With DFT (r2SCAN), we obtain for SnAuV₆ in Amm2, orthorhombic an elastic stiffness C11 of 272 GPa, an elastic stiffness C12 of 113 GPa, an elastic stiffness C13 of 61.0 GPa, an elastic stiffness C22 of 197 GPa, an elastic stiffness C23 of 111 GPa and an elastic stiffness C33 of 208 GPa.

Calculations on In2VCl2F2 in C2/m with r2SCAN+U+rVV10 yield a magnetic transition temperature (MFA) of 119 K, a paramagnetic Curie temperature θp of -122 K, a magnon band width of 20 meV and a maximum spin wave speed c_max of 11 km/s.